Calculated properties

At the HISS level, an O vacancy near the interface of monoclinic HfO2(001) on amorphous SiO2 (0.7 Å into the monoclinic HfO2 from interface 1, total charge +2, reaction: H in the O vacancy + H on a nearby anion → the vacancy + H2) (remark: one path at one site in one model; not checked against measurements) shows an Ea,fwd of 1.11 eV, an activation energy for the reverse reaction, Ea,r of 0.41 eV and an energy of reaction (final minus initial state) of 0.70 eV. At the r2SCAN-D4/SMD//B3LYP-D4 level, aqueous Ge–Ge hydrolysis of the germanium model cluster GeH₂(GeH₃)–GeH₃ (in neat water with 3 additional explicit waters, direct route without adduct formation) (remark: this method missed its lab check; no saddle was found, so a constrained structure stands in for it) shows a ΔG(TS1) vs. separated reactants (Ge-O forms, Ge-Ge breaks, 25 °C) of 170.7 kJ/mol.